{"formula": "BaGe₆ (barium germanide)", "sg": "Cmcm", "xc": "PBEsol", "density of states within about 0.4 eV of the Fermi energy [states/eV per atom]": 0.296}